Task: estimate the r²SCAN with spin–orbit coupling result for conduction electrons in AgInTe2 in P-4m2 (remark: The undoped crystal's own electrons and holes change the coefficient by 10 μV/K or more up to 10¹⁸ per cm³ at 600 K and up to 10¹⁹ at 900 K, and the second set's often at heavier doping and lower temperature too. Those values hang on the gap, and on giving electrons and holes the same relaxation time. r2SCAN usually makes a gap too narrow. HSE06 gives these bands a gap of 0.45 eV).
Answer: peak τ-scaled power factor σS²/τ at 300 K 3.4 ×10¹⁰ W/(m K² s), peak τ-scaled power factor σS²/τ at 600 K 12 ×10¹⁰ W/(m K² s) and peak τ-scaled power factor σS²/τ at 900 K 25 ×10¹⁰ W/(m K² s)